First-principles data

tetragonal MgRuNi2C (P4/mmm, no. 123) / PET-OMat-S (machine-learned potential) / min. optical phonon freq. at Γ (imag. as negative) 145.1 cm⁻¹
tetragonal CrFeIr2 (I-4m2, no. 119) / PET-OMat-S (machine-learned potential) / min. optical phonon freq. at Γ (imag. as negative) 131.0 cm⁻¹